LiAlS2 (lithium aluminum sulfide) (I41/amd) by hybrid DFT (HSE06) -> calculated smallest direct gap 3.38 eV